L12 CoNi3 (Pm-3m), under biaxial strain of +1.6% in the (001) plane / hybrid DFT (HSE06) (remark: doubtful: the cells may be in different spin or electronic states, so their differences needn't come from the stated change; without LO-TO splitting) / highest-frequency Γ mode without LO–TO splitting 302 cm⁻¹